Compound	System	Functional	Remark	⁷¹Ga NMR quadrupolar coupling parameter C_Q [MHz]	Electric-field-gradient (EFG) asymmetry η
amorphous InGaZnO4	Ga atom (bonded to 4 O; 3.39 Å from the defect) at an O vacancy holding one H (charge -1; as H on metal; the missing O was bonded to 2 In and 2 Zn; nearest metals Zn at 1.6 Å, Zn at 2.2 Å, In at 2.3 Å, In at 2.6 Å and Zn at 3.1 Å)	r²SCAN	such values missed their lab check; a learned potential made the glass; it may ionize in a larger cell; metals trap two of the electrons, and in HSE06 such forms are almost never as stable as charge +1; includes a lasting rearrangement of the glass; the sign means little, as η is near 1	-7.1	0.90